First-principles data

crystal, space group, system, method, calculated Eg (direct) [eV]
ordered Hf0.5Zr0.5O2, P-4m2, +4.5% biaxial (001) strain at constant perpendicular cell length, revPBE, 3.711
platinum diselenide (PtSe2), -, "2D sheet, uniaxially strained in-plane by +2.4%, normal to a shortest lattice vector, remaining dimensions unchanged", GFN1-xTB (tight binding), 1.135